Computed values

When PbGe3SSe3 (Cm, monoclinic) (uniaxially strained by -2.25% along [010]) is calculated with HISS, the volume is 24.7 Å³ per atom.
When the La-Ni-Au compound La2Ni2Au3 (C2/m, monoclinic) is calculated with LDA (remark: doubtful: it includes the strain energy of another functional's geometry), the formation energy is -0.55 eV per atom.
When C3Si7 (Cm, monoclinic) is calculated with r2SCAN, the density is 2.844 g/cm³, the mean distance to the nearest neighbour is 1.993 Å, the lattice constant a is 11.43 Å, the lattice constant b is 3.299 Å, the lattice constant c is 8.316 Å and the β of the conventional cell is 119.9 °.
When lead zirconate (Amm2, orthorhombic) (under +4.5% shear between [100] and [010]) is calculated with QSGW, the theoretical smallest direct gap is 4.625 eV.
When Al2ScB5N8 (P3m1, trigonal) is calculated with vdW-DF2 (remark: doubtful: the average over energy may be far from the value at the Fermi level itself, and can even change the other way), the density of states within about 0.4 eV of the Fermi level is 0.196 states/eV per atom.
When lanthanum ferrite (R-3c, rhombohedral) (↑↓↑↓ spin order) is calculated with HSE06, the net magnetic moment is 0.00 μB per atom. Experiment gives LaFeO3 (orthorhombic perovskite, Pnma) a saturation moment per atom of 0.0088 μB (single crystal, in a saturating field, weak ferromagnetic moment of canted antiferromagnet).
We ran PBEsol on the magnesium cadmium telluride MgCd2Te3 (C2, monoclinic) (under +4.5% shear between [100] and [010]) and found that its theoretical smallest direct gap is 0.704 eV.
We ran r2SCAN on the Ta-Cu compound Ta4Cu (I4/m, tetragonal) and found that its volume is 17.0 Å³ per atom.
When Ni2Co4Al3 (P-3m1) is calculated with r2SCAN, the density of states within about 0.2 eV of the Fermi level is 0.596 states/eV per atom, the spin polarisation near the Fermi level is -47.22 %, the shear modulus (Hill average) is 70.11 GPa, the Young's modulus (Hill average) is 185.2 GPa, the elastic constant C11 is 333.4 GPa and the elastic constant C12 is 112.6 GPa.
When the rubidium cobalt hydride Rb3CoH6 (Fm-3m, cubic) (ε_biax = +1.2% in the (111) plane) is calculated with HSE06+BSE, the median energy of the optical transitions is 7.256 eV.
We ran r2SCAN on lead pyrophosphate (C2/m, monoclinic) and found that its density is 5.904 g/cm³, its mean distance to the nearest neighbour is 1.695 Å, its lattice constant a is 7.065 Å, its lattice constant b is 10.07 Å, its lattice constant c is 4.724 Å and its β of the conventional cell is 99.91 °. In experiments on Pb2P2O7 (P-1), the density is 6.52 g/cm³.
We ran LDA on MgRb2Cl2Br2 (I4/mmm, tetragonal) and found that its elastic Debye temperature is 182.4 K.